a-InGaZnO (In:Ga:Zn = 1:1:2), Zn atom (neighbours O at 1.85, 1.87 and 1.96 Å; nearest metal Zn at 2.94 Å; 2.37 Å from the defect) at an O vacancy (charge +2; the missing O was bonded to 4 Zn; nearest metals Zn at 1.9 Å, Zn at 2.2 Å, Zn at 2.4 Å, Zn at 2.7 Å and Zn at 2.9 Å) by HSE06 ΔSCF on r2SCAN geometries (remark: not checked against measurements; a learned potential made the glass; without the cell's charged background, about 0.2 eV higher per unit of positive charge) => Zn 2p core-level shift (CLS) from the mean Zn binding energy in the pristine film 0.47 eV
amorphous GaZnO_x (Ga/Zn = 1/5), Zn atom (neighbours O at 1.91, 1.98, 2.01 and 2.10 Å; nearest metal Zn at 2.71 Å; 2.88 Å from the defect) at interstitial H (charge +1; as a hydroxyl; nearest metals Zn at 2.4 Å, Zn at 2.5 Å, Zn at 2.5 Å, Zn at 2.6 Å and Zn at 2.8 Å) by LAK ΔSCF on r2SCAN geometries (remark: not checked against measurements; a learned potential made the glass; includes a lasting rearrangement of the glass; without the cell's charged background, about 0.2 eV higher per unit of positive charge) => Zn 2p core-level shift (CLS) from the mean Zn binding energy in the pristine film 0.22 eV